Calculated properties

Compound, Space group, Case, Method, Remark, Isotropic ²⁹Si hyperfine coupling a [MHz], Axial ²⁹Si hyperfine coupling b (A∥ = a + 2b) [MHz]
c-silicon, -, "Mn_i defect, charge 0, spin 3/2, about C3v symmetry, nucleus: Si with 4 Si at 2.34 to 2.40 Å and 1 Mn at 2.78 Å, 2.78 Å from the atom with the most spin, mean of 3 alike", PBEsol on HSE06 geometries, the isotropic part lacks core polarization, -2.27, 0.22
4H-silicon carbide, P63mc, "v_Si-C_Si pair, 4H polytype, charge -2, spin 1, on the hexagonal site of Si and the quasi-cubic site of Si, about C1 symmetry, nucleus: Si with 4 C at 1.82 to 1.91 Å, 3.78 Å from the atom with the most spin", HSE06, the isotropic part lacks core polarization, 14.9, 0.37